Simulation summary

ordered GeSe0.5Te0.5 (Cm, #8) | vdW-DF3-opt2 | theoretical band gap 0.51 eV
CaMg14Zr (P4/mmm, #123), neutral antisite Zr on the Mg sublattice (site 1 of 5), 32-atom supercell | r²SCAN+SOC | density of states within about 0.4 eV of the Fermi level 0.583 states/eV per atom
ZnSnAsSb (Cc, #9) | optB86b-vdW (remark: doubtful: it includes the strain energy of another functional's geometry) | energy of formation -0.07 eV/atom
AgCuCdSiTe4 (I-4), Ga substituting for Cd, 1 in 5 | optB88-vdW (remark: doubtful) | net spin moment of the cell 0.215 μB | largest spin moment on one atom 0.037 μB
MnSb2S4 (P-1, #2), N on the S site (site 2 of 4), 1 out of 16 | DFT-r2SCAN (remark: not the ground state) | net spin moment of the cell 19 μB | largest spin moment on one atom 4.437 μB
BeZn4S5 (R3m), (11-20) surface, 7.4 Å film | PET-MAD-S 1.6 (machine-learned potential) | surface energy 0.50 J/m2
ordered In0.75Al0.25P (I-42m, #121), neutral In vacancy (site 2 of 2), 32-atom supercell, referenced to the pure elements | MACE-MPA-0 (machine-learned potential) | defect formation energy 3.06 eV
YRu2GeP (I4mm, #107), neutral Ge vacancy, 25-atom supercell | DFT-r2SCAN | mean outward shift of the defect site's first shell of neighbours 0.002 Å | largest shift of a host atom 0.059 Å